Calculated properties

the reaction OOH* → OH* + O* on W(110) by optB88-vdW//rev-vdW-DF2 (remark: not checked against measurements) => reaction energy at infinite separation of the adsorbed species -5.46 eV
reaction Rh(C2H4)(acac)* → Rh(acac)* + C2H4* on Rh(211), acac: acetylacetonate by RPBE//rev-vdW-DF2 (remark: this method puts whole depositions too far uphill) => reaction energy at infinite separation of the adsorbed species -0.60 eV
Si(100)-(2×1), with one Cl on each dimer atom, reaction Cl* + B2H6 → H* + B2H5Cl, 1.18 nm² cell by HSE06-D3(BJ)//r2SCAN+rVV10 (remark: not checked against measurements) => reaction energy from the separated reactants to the adsorbed products 0.01 eV, ΔE, separated reactants → separated products 0.32 eV, product desorption energy 0.31 eV
the reaction CoCl* + H* → Co* + HCl* on Al/Co-terminated CoAl(110) by optB88-vdW//rev-vdW-DF2 (remark: this method puts whole depositions too far uphill; the program warned about an electronic state) => reaction energy at infinite separation of the adsorbed species 1.97 eV